Calculated properties

compound, space group, theory, result
Au1 Li3 S2, Ibam, r²SCAN+D4, density 4.63 g/cm³; energy above competing phases -5 meV/atom
Ti5AlC3H, P3m1, r²SCAN+rVV10, energy of formation -0.9 eV per atom
Ba1 Cu2 Ga1, R-3m, DFT (r2SCAN), net moment 0.0 μB per atom
Al1 B10 Mg2 Ti2, P6/mmm, DFT (r2SCAN), energy of formation -0.6 eV per atom
Ti2Cu2Ga, P4/mbm, DFT (r2SCAN), volume 14 Å³ per atom
Ca1 Cl2 I1 K1, Cmcm, r²SCAN+rVV10, ratio of the heavier carrier's mean mass to the lighter one's 1.02
Al1 In1 O3, R3c, hybrid DFT (HSE06), computed band gap 4.1 eV
Ni1 Sb1 Zn1, F-43m, DFT (r2SCAN), share of sunlight that a flat surface absorbs 39 %; plasmonic quality −ε1/ε2 at 555 nm 0.00; reflectance at 555 nm 42 %; transmittance of daylight through a film 10 nm thick 30 %; contrast of the reflectance between polarisations at 555 nm 0 points; ratio of the second-greatest to the greatest of the three principal plasma energies 1